Within DFT (r2SCAN), Sc3Pt4Ga4 (space group No. 71) is found to have an Im ε_inter at ħω = 0.5 eV of 94, an Im ε_inter at ħω = 0.75 eV of 64, an Im ε_inter at ħω = 1 eV of 34, an Im ε_inter at ħω = 1.25 eV of 28, an Im ε_inter at ħω = 1.5 eV of 24 and an Im ε_inter at ħω = 2 eV of 17.
Within DFT (r2SCAN), Hf6NbIr5 (space group No. 65) is found to have an Im ε_inter at ħω = 3 eV of 16 and an Im ε_inter at ħω = 5 eV of 14.
Mg6AuIn (space group No. 187) was studied in DFT (r2SCAN), where its Im ε_inter at ħω = 0.5 eV equals 100, its Im ε_inter at ħω = 0.75 eV equals 95, its Im ε_inter at ħω = 1 eV equals 72, its Im ε_inter at ħω = 1.25 eV equals 51, its Im ε_inter at ħω = 1.5 eV equals 37 and its Im ε_inter at ħω = 2 eV equals 19.
Pd5PtIn2 (space group No. 55) was studied in DFT (r2SCAN), where its Im ε_inter at ħω = 0.5 eV equals 38, its Im ε_inter at ħω = 0.75 eV equals 27, its Im ε_inter at ħω = 1 eV equals 26, its Im ε_inter at ħω = 1.25 eV equals 25, its Im ε_inter at ħω = 1.5 eV equals 31 and its Im ε_inter at ħω = 2 eV equals 29.
HfGa (space group I41/amd) was studied in DFT (r2SCAN), where its Im ε_inter at ħω = 0.5 eV equals 44, its Im ε_inter at ħω = 0.75 eV equals 27, its Im ε_inter at ħω = 1 eV equals 29, its Im ε_inter at ħω = 1.25 eV equals 27, its Im ε_inter at ħω = 1.5 eV equals 26 and its Im ε_inter at ħω = 2 eV equals 14.
Li3CmAs2 (space group No. 164) was studied in DFT (r2SCAN), where its Im ε_inter at ħω = 0.5 eV equals 0.08, its Im ε_inter at ħω = 0.75 eV equals 0.03, its Im ε_inter at ħω = 1 eV equals 1.2, its Im ε_inter at ħω = 1.25 eV equals 4.0, its Im ε_inter at ħω = 1.5 eV equals 5.6 and its Im ε_inter at ħω = 2 eV equals 9.9.
Ta2Nb6Mo (space group No. 2) was studied in DFT (r2SCAN), where its Im ε_inter at ħω = 3 eV equals 18 and its Im ε_inter at ħω = 5 eV equals 21.
Within DFT (r2SCAN), Ta3Rh4In (space group No. 51) is found to have an Im ε_inter at ħω = 0.5 eV of 96, an Im ε_inter at ħω = 0.75 eV of 63, an Im ε_inter at ħω = 1 eV of 51, an Im ε_inter at ħω = 1.25 eV of 37, an Im ε_inter at ħω = 1.5 eV of 32 and an Im ε_inter at ħω = 2 eV of 24.
Within DFT (r2SCAN), Ir2AgZn9 (space group No. 123) is found to have an Im ε_inter at ħω = 0.5 eV of 81, an Im ε_inter at ħω = 0.75 eV of 56, an Im ε_inter at ħω = 1 eV of 62, an Im ε_inter at ħω = 1.25 eV of 40, an Im ε_inter at ħω = 1.5 eV of 23 and an Im ε_inter at ħω = 2 eV of 14.
Within DFT (r2SCAN), BaMgAu2Al (space group I-4m2) is found to have an Im ε_inter at ħω = 3 eV of 6.6 and an Im ε_inter at ħω = 5 eV of 5.7.
Within DFT (r2SCAN), Dy2B4C (space group No. 71) is found to have an Im ε_inter at ħω = 0.5 eV of 18, an Im ε_inter at ħω = 0.75 eV of 19, an Im ε_inter at ħω = 1 eV of 22, an Im ε_inter at ħω = 1.25 eV of 20, an Im ε_inter at ħω = 1.5 eV of 17 and an Im ε_inter at ħω = 2 eV of 11.
Within DFT (r2SCAN), ScMg4Ga5 (space group P4/mmm) is found to have an Im ε_inter at ħω = 3 eV of 16 and an Im ε_inter at ħω = 5 eV of 2.8.